- monoclinic Bi3SeS3(0 1 0) slab in P21/m, 9.6 Å thick: DFT (PBEsol) mean distance to the nearest neighbour 2.633 Å, distance between the film's outermost nuclei 7.955 Å, shortest distance between two atoms 2.499 Å
- VNiGa in P63/mmc, (11-20) surface, 4.1 Å film: DFT (r2SCAN) mean distance to the nearest neighbour 2.514 Å, distance between the film's outermost nuclei 2.696 Å, shortest distance between two atoms 2.490 Å